DFT results

WC run on ordered NiSn0.75Si0.25 (space group Pm, #6) finished: density of states within about 0.2 eV of the Fermi energy = 0.324 states/eV per atom
PBEsol run on Ga2SeTe2, 2D sheet, at the lattice parameters of Sc2SeTe2 finished: density of states within about 0.2 eV of the Fermi energy = 0.469 states/eV per atom
PW91 run on Mn2CoNiSb2 (space group R3m, #160), external pressure of 6 GPa finished: density of states within about 0.2 eV of the Fermi energy = 0.337 states/eV per atom, spin polarization near EF = 98.01 %, largest atomic spin magnetic moment = 3.363 μ_B
PBE run on NbMoCo6 (space group P-6m2, #187), ε_[11-20] = -3.6%, uniaxial finished: density of states within about 0.2 eV of the Fermi energy = 0.827 states/eV per atom, spin polarization near EF = 4.78 %, largest atomic spin magnetic moment = 0.461 μ_B, strain energy = 17.67 meV atom⁻¹, uniaxial tensile stress (negative in compression) = -13.72 GPa